Computed values

GFN1-xTB (tight binding) predicts that RuNi7Si4 (space group P-3m1) (at 5 GPa) has a V/N of 12 Å^3/atom.
PBEsol predicts that GaBNAs (space group Pmn21) has a formation enthalpy of -0.3 eV atom⁻¹.
optB88-vdW predicts that graphite (C) (space group P63/mmc) (ε_biax = +0.5% in the (0001) plane) has an energy relative to the unstrained structure of 1.609 meV/atom and an average in-plane stress (σxx + σyy)/2 (tensile > 0) of 5.827 GPa.
rigid-ion Morse (force field) gives Sr2CaZr2O7 (space group I4mm) a frequency of the lowest Γ-point optical mode (negative values denote imaginary frequencies) of -96.51 1/cm.